Calculated properties

[DFT (r2SCAN)] V3Pd2Pt [P4/mmm]: ΔHf = -0.33 eV per atom